{"formula": "Y2IrSi2", "sg": "C2/m, no. 12", "xc": "r2SCAN meta-GGA", "magnetization [T]": 0.071, "spin polarisation at the Fermi level [%]": 22}